Simulation summary

1. Na3Ag3As2 in R-3m: r²SCAN conduction-band effective mass 0.20 mₑ
2. C15H10F2O in P-1: r2SCAN+rVV10 conduction-band effective mass 3.50 mₑ
3. BeSnP2 in I-42d: r²SCAN conduction-band effective mass 0.35 mₑ
4. C7H18N2 in Cmc2_1: r2SCAN+rVV10 conduction-band effective mass 1.30 mₑ
5. NaMoO(PO4) in C2/c: r2SCAN+U conduction-band effective mass 0.62 mₑ
6. Ca3H5Cl in Cmcm: r²SCAN conduction-band effective mass 1.10 mₑ
7. CoMnGaO4 in P4_122: r2SCAN+U conduction-band effective mass 1.30 mₑ
8. V(BF4)2 in C2/c: r2SCAN+U conduction-band effective mass 8.50 mₑ
9. CeMg2TiN4 in Pmn2_1: r²SCAN conduction-band effective mass 10.00 mₑ
10. Zn2Mn(PO4)2 in P21/c: r2SCAN+U conduction-band effective mass 0.48 mₑ
11. LiPdPaTe3 in P2_1/m: r2SCAN+rVV10 conduction-band effective mass 10.00 mₑ
12. NiCoV4O12 in P1: r2SCAN+U conduction-band effective mass 7.90 mₑ